1. 2H-aluminum nitride, carbon-on-aluminum substitution, total magnetic moment 0 μB for q = +1 and 1 μB for q = 0: DD-r2SCAN (remark: one vibration describes it poorly; such values missed their lab check) Huang Rhys factor (charge +1, from the geometry of charge 0) 17, effective phonon energy (charge +1, along the +1/0 configuration coordinate) 75 meV, effective phonon energy (charge 0, along the +1/0 configuration coordinate) 41 meV, emission width at 0 K (hole capture at charge 0) 0.45 eV
2. 4H-silicon carbide, silicon-on-carbon antisite defect paired with a carbon-site vacancy, both on k sites of C, spin moment 1 μB in charge state -1 and 0 μB in charge state -2: HISS (remark: the same atoms are lower as another defect; it has rearranged away from the named sites; one vibration describes it poorly; such values missed their lab check) Huang Rhys factor (charge -1, from the geometry of charge -2) 13, effective phonon energy (charge -1, along the -1/-2 configuration coordinate) 41 meV, Huang Rhys factor (charge -2, from the geometry of charge -1) 28, effective phonon energy (charge -2, along the -1/-2 configuration coordinate) 33 meV
3. rhombohedral lanthanum aluminum oxide in R-3c, hydrogen in an interstitial position, total magnetic moment 1 μB for q = 0 and 0 μB for q = -1: HISS (remark: one charge is never the lowest (negative U); one vibration describes it poorly; such values missed their lab check) Huang Rhys factor (charge 0, from the geometry of charge -1) 28, effective phonon energy (charge 0, along the 0/-1 configuration coordinate) 49 meV, Huang Rhys factor (charge -1, from the geometry of charge 0) 44, effective phonon energy (charge -1, along the 0/-1 configuration coordinate) 48 meV, emission width at 0 K (hole capture at charge -1) 0.49 eV
4. wurtzite zinc(II) oxide in P6_3mc, phosphorus-on-oxygen substitution, total magnetic moment 0 μB for q = +1 and 1 μB for q = 0: HSE06 (remark: one charge is never the lowest (negative U); a lower electronic state was found; one vibration describes it poorly; from an extrapolated curve; such values missed their lab check) Huang Rhys factor (charge 0, from the geometry of charge +1) 82
5. zircon (ZrSiO4), zirconium-site vacancy, total magnetic moment 0 μB for q = -2 and 1 μB for q = -3: HISS (remark: a lower electronic state was found; one charge is never the lowest (negative U); one vibration describes it poorly; such values missed their lab check) Huang Rhys factor (charge -2, from the geometry of charge -3) 34, effective phonon energy (charge -2, along the -2/-3 configuration coordinate) 108 meV, Huang Rhys factor (charge -3, from the geometry of charge -2) 140, effective phonon energy (charge -3, along the -2/-3 configuration coordinate) 35 meV
6. InGaZnO4 in P2/m, interstitial F next to interstitial F, with its cations ordered, net spin 0 μB at charge 0 and 1 μB at charge -1, in a metastable form at charge 0: HSE06 (remark: a lower electronic state was found; it has rearranged away from the named sites; one charge is never the lowest (negative U); one vibration describes it poorly; such values missed their lab check) Huang Rhys factor (charge 0, from the geometry of charge -1) 71, effective phonon energy (charge 0, along the 0/-1 configuration coordinate) 29 meV, effective phonon energy (charge -1, along the 0/-1 configuration coordinate) 49 meV
7. alpha-Al2O3 in R-3c, C on O's site, net spin 1 μB at charge +1 and 2 μB at charge 0: r²SCAN (remark: one charge is never the lowest (negative U); a lower electronic state was found; one vibration describes it poorly; such values missed their lab check) Huang Rhys factor (charge +1, from the geometry of charge 0) 20, effective phonon energy (charge +1, along the +1/0 configuration coordinate) 67 meV, Huang Rhys factor (charge 0, from the geometry of charge +1) 85, effective phonon energy (charge 0, along the +1/0 configuration coordinate) 54 meV
8. monoclinic gallia, nitrogen-on-oxygen substitution paired with a gallium-site vacancy, Ga site: 4-fold O coordination, mean distance 1.84 Å, O site: 3-fold Ga coordination, mean distance 1.87 Å, net moment 0 μB (q = -2) and 1 μB (q = -3): r²SCAN (remark: one charge is never the lowest (negative U); a lower electronic state was found; the pair isn't bound at some charges; one vibration describes it poorly; from an extrapolated curve; such values missed their lab check) Huang Rhys factor (charge -3, from the geometry of charge -2) 110
9. zinc-blende CdTe in F-43m, F on Te's site, net spin 1 μB at charge 0 and 0 μB at charge -1: r²SCAN (remark: one charge is never the lowest (negative U); it has rearranged away from the named sites; one vibration describes it poorly; such values missed their lab check) Huang Rhys factor (charge 0, from the geometry of charge -1) 61, effective phonon energy (charge 0, along the 0/-1 configuration coordinate) 7 meV, Huang Rhys factor (charge -1, from the geometry of charge 0) 50, effective phonon energy (charge -1, along the 0/-1 configuration coordinate) 12 meV, emission width at 0 K (hole capture at charge -1) 0.12 eV